SiO2/Si0.5Ge0.5(001) interface with the Si0.5Ge0.5 strained to Si, Si dangling bond (backed by two Si and one Ge, a model of the Pb1 centre) with added F near the interface, 1.0 Å into the Si0.5Ge0.5 from interface 1 by HISS (remark: one site in one model; shallow levels aren't counted; a lower structure may be missing) → stable charge state q for EF anywhere in the Si0.5Ge0.5 band gap 0.00 e